Compound	Symmetry	Theory	Calculated bandgap [eV]	expt.
CeRh	Cmcm	DFT (PBE)	0.0	band gap 0 eV (a metal, no gap)